DFT results

| compound | space group | system | functional | result |
|---|---|---|---|---|
| trigonal CrNi3Sb4 | #164 | - | DFT (r2SCAN) | ΔHf -0.2 eV atom⁻¹ |
| TlAgS | Pnma | (201) surface | DFT (r2SCAN) | specific surface energy 0.3 J m⁻² |
| orthorhombic BiSc6S4 | #63 | (130) facet | r²SCAN+rVV10 | specific surface energy 0.9 J m⁻² |
| monoclinic ZrNbTe4 | #12 | - | r²SCAN+D4 | crystal density 6.59 g/cm³; E_compound − E_competing phases 47 meV atom⁻¹; electronic density of states at the Fermi level N(EF) 0.53 per eV per atom |
| orthorhombic Y2ReC2 | #62 | - | r²SCAN+rVV10 | ΔHf -0.6 eV atom⁻¹ |
| vysotskite (PdS) | - | Li_i center | the study of a defect (r²SCAN, against HSE06's band edges) | formation energy of the defect with the Fermi level at mid-gap, under growth conditions that favour it 0.22 eV; interstitial E_f at EF = Eg/2 (elemental chemical potential) -1.62 eV |
| triclinic La27Pt17Ge | #1 | - | DFT (r2SCAN) | crystal density 9.38 g/cm³; E_compound − E_competing phases 20 meV atom⁻¹; cohesive energy per atom 5.63 eV atom⁻¹; electronic density of states at the Fermi level N(EF) 0.91 per eV per atom |
| triclinic Na2Ni(CN)4·3H2O | #2 | - | hybrid DFT (HSE06) | theoretical E_gap 4.1 eV |